DFT results

PrAuSbAs (P4/nmm) was studied in r2SCAN, where its volume equals 23.9 Å³ per atom.